{"formula": "Ti3VMoC5", "sg": "Cm", "xc": "rMS-RPBEl", "density of states within about 0.4 eV of the Fermi level [states/eV per atom]": 0.347}
{"formula": "O5Ru2", "sg": "C2/m", "case": "(100) facet, 7.7-Å-thick slab", "xc": "BEEF-vdW", "calculated band gap [eV]": 0.0}
{"formula": "WRh2Co", "sg": "Amm2", "case": "Al substituting for Co, 1 in 8", "xc": "DFT (PBEsol)", "lattice constant a [Å]": 4.252, "lattice constant b [Å]": 5.372, "lattice constant c [Å]": 9.246, "mean distance from the doped site to its 12 nearest neighbours [Å]": 2.685, "change in volume per atom [%]": 0.884}
{"formula": "CoRuSi2Y2", "sg": "P-4m2", "case": "neutral interstitial H, 24 atoms per supercell, pure elements as reference", "xc": "DFT (PBEsol)", "formation energy [eV]": -0.7}
{"formula": "NiRhTaZn", "sg": "I-4m2", "case": "(100) facet, 5.8-Å-thick slab", "xc": "WC", "work function [eV]": 4.2}
{"formula": "FeHf2V3", "sg": "R-3m", "xc": "r2SCAN meta-GGA", "lattice constant a [Å]": 5.163, "lattice constant c [Å]": 12.00}
{"formula": "ordered Sc0.125Ga0.625Al0.25N", "sg": "Cm", "case": "Fe at the Ga position (site 5 of 5), sublattice concentration 1/10", "xc": "r2SCAN meta-GGA", "substitution energy [eV]": 1.6}
{"formula": "CaF6Mn", "sg": "C2/m", "case": "(010) facet, 8.6-Å-thick slab", "xc": "DFT (PBEsol)", "surface energy [J/m2]": 0.6}
{"formula": "ordered Mg0.25Cd0.25Zn0.5O", "sg": "P2/m", "case": "neutral vacancy on the O sublattice (next to 1 Cd, 2 Mg and 3 Zn), 32 atoms per supercell, pure elements as reference", "xc": "MACE-MPA-0+D3(BJ) (machine-learned potential)", "formation energy [eV]": 4.7}
{"formula": "Zr4AuAs", "sg": "P4/mcc", "xc": "DFT (PBEsol)", "density of states within about 0.4 eV of the Fermi level [states/eV per atom]": 0.797, "shear modulus (Hill average) [GPa]": 60.32, "Young's modulus (Hill average) [GPa]": 156.9, "elastic constant C11 [GPa]": 204.1, "elastic constant C12 [GPa]": 98.40, "elastic constant C13 [GPa]": 98.96}
{"formula": "S2Se3TeZr3", "sg": "Cm", "xc": "HSE06+D3(BJ)", "remark": "doubtful: it includes the strain energy of another functional's geometry", "formation energy [eV/atom]": -1.5}
{"formula": "PdPt2Se6", "sg": "P-31m", "case": "free-standing 2D crystal, N = 2 layers", "xc": "DFT (PBEsol)", "calculated smallest direct gap [eV]": 0.206}
{"formula": "EuLiO2", "sg": "Pnma", "case": "(100) facet, 11.3-Å-thick slab", "xc": "HSE06 hybrid DFT", "largest spin moment on one atom [μB]": 5.950}
{"formula": "CoCu4Ni3", "sg": "P-4m2", "case": "neutral Co on the Ni site (next to 8 Cu and 4 Ni), 32-atom supercell", "xc": "r2SCAN meta-GGA", "mean outward shift of the defect site's first shell of neighbours [Å]": 0.006, "largest shift of a host atom [Å]": 0.020}
{"formula": "Fe4Ni5", "case": "(100) film, about 11 Å thick ({110} on the underlying cubic axes)", "xc": "r2SCAN meta-GGA", "work function [eV]": 4.2}
{"formula": "CoFe7", "sg": "P-6m2", "case": "(11-20) facet, 3.6-Å-thick slab", "xc": "DFT (PBEsol)", "remark": "doubtful: the cells may differ in a second way, such as a distortion that only some of them made, so their differences needn't come from the stated change", "magnetic moment [μB/atom]": 2.7}
{"formula": "Mn4SnSb3", "sg": "P-6m2", "case": "Pb substituting for Sn, 1 in 4", "xc": "DFT (PBEsol)", "density of states within about 0.4 eV of the Fermi level [states/eV per atom]": 0.769, "spin polarisation near the Fermi level [%]": -29.50, "net spin moment of the cell [μB]": 45.17, "largest spin moment on one atom [μB]": 2.959}
{"formula": "BaPtSn3", "sg": "I4mm", "case": "neutral vacancy on the Pt sublattice, 25 atoms per supercell, pure elements as reference", "xc": "TM", "remark": "doubtful: it includes the strain energy of another functional's geometry", "formation energy [eV]": 2.0}
{"formula": "HoAu2Si2", "sg": "I4/mmm", "case": "(100) surface, 4.2 Å film", "xc": "DFT (PBEsol)", "density of states within about 0.2 eV of the Fermi level [states/eV per atom]": 1.811, "spin polarisation near the Fermi level [%]": -75.63, "largest spin moment on one atom [μB]": 3.480}
{"formula": "N3NbTiZr", "sg": "C2/c", "xc": "r2SCAN meta-GGA", "lattice constant a [Å]": 5.397, "lattice constant b [Å]": 9.421, "lattice constant c [Å]": 5.395}
{"formula": "Sr4Rh2Au2CN", "sg": "I4/mmm", "xc": "GAM", "volume [Å³/atom]": 24}
{"formula": "ordered Rb1.5K0.5NaBi", "sg": "P3m1", "case": "neutral interstitial Li, 32 atoms per supercell, pure elements as reference", "xc": "PET-OMat-S (machine-learned potential)", "formation energy [eV]": 0.5}
{"formula": "AgAl5Co2Cu2", "sg": "Cm", "case": "(010) facet, 8.0-Å-thick slab", "xc": "HSE12s", "work function [eV]": 4.6}
{"formula": "Na4TlI5", "sg": "Immm", "case": "(010) surface, 6.6 Å film", "xc": "PBEsol+D3", "electron affinity [eV]": 2.1}